Simulation summary

We ran SCAN on tetragonal CuGeSeTe (P4/mmm) (remark: doubtful: it includes the strain energy of another functional's geometry) and found that its formation energy from the elements is -0.03 eV per atom.
We ran GGA-PBE on monoclinic Sc6BN7 (C2/m) (remark: doubtful: it includes the strain energy of another functional's geometry) and found that its formation energy from the elements is -1.57 eV per atom.
We ran WC on hexagonal AlW2C (P6_3/mmc) (remark: doubtful: it includes the strain energy of another functional's geometry) and found that its formation energy from the elements is -0.03 eV per atom.
When rhombohedral InNaBr4 (R-3m) is calculated with PET-MAD-S 1.6 (machine-learned potential), the formation energy from the elements is -1.18 eV per atom.